{"compound": "LiBiOTe", "space_group": "P4/nmm", "method": "HSE06", "formation energy [eV per atom]": -0.91}
{"compound": "Hf2FeH2", "space_group": "I4/mmm", "method": "r2SCAN", "volume [Å³ per atom]": 11.4}
{"compound": "HfZr2Ni2", "space_group": "P4/mbm", "method": "r2SCAN", "volume [Å³ per atom]": 17.5}
{"compound": "Zr2W3Re", "space_group": "P4_332", "system": "(221) surface plane", "method": "r2SCAN", "surface energy [J/m²]": 3.28}